Calculated properties

ZrHfO$_4$ in No. 2, bromine incorporated on the oxygen sublattice, ordered alloy, Wyckoff position 2i with 1 Hf, 2 Zr and 1 O neighbors at an average distance of 2.20 Å; DFT (r2SCAN); Bader charge of the Br atom (defect charge +1): -0.59 e